DFT results

## ScAl4Sb2P3 (P1)
HISS results
remark: doubtful: it includes the strain energy of another functional's geometry
ΔH_mix relative to ScAl4P5 (I-4) and ScAl4Sb5 (I-4): 43.52 meV atom⁻¹